Computed values

* CH₃C(C)C(C)CH* → CH₂C(C)C(C)CH* + H* on Ru(10-11): RPBE//rev-vdW-DF2 activation barrier from the adsorbed reactant 0.72 eV
* SiOH* → OH* + Si* on Mo(110): r²SCAN+rVV10//rev-vdW-DF2 (remark: the same calculation in rev-vdW-DF2 missed its lab check) activation barrier from the adsorbed reactant 0.96 eV